We ran r2SCAN+rVV10 on a free-standing (0001) film of 6 cation layers cut from hexagonal (P-3m1) La2O3 (indexed on a 3.9 × 3.9 × 6.1 Å cell, 2×2 cell, bare, doped with 2 Sr for La and 1 O vacancy per 53 Å² cell, dopants in the outermost cation layer) (remark: not checked against measurements) and found that its mean effective coordination number (ECoN) of Sr is 4.4, its average bond length d_avg at the Sr site is 2.490 Å, its avg. Sr partial charge (Bader) is 1.55 e, its nearest-neighbor Sr–Sr distance is 3.68 Å, its smallest separation between strontium and a vacant oxygen site is 2.52 Å and its avg. bond-vector change (far from dopants) is 0.01 Å.

When a slab model of the orthorhombic Pca21 ZrO2 (010) surface (free-standing, 6 cation layers) (polar c axis, 2×1 surface cell (54 Å²), unpassivated, 1 Sr_Zr + 1 V_O per cell, Sr in the surface cation layer) is calculated with r2SCAN+rVV10 (remark: not checked against measurements), the mean effective coordination number (ECoN) of Sr is 4.8, the average bond length d_avg at the Sr site is 2.498 Å, the avg. Sr partial charge (Bader) is 1.65 e, the smallest separation between strontium and a vacant oxygen site is 1.78 Å and the avg. bond-vector change (far from dopants) is 0.02 Å.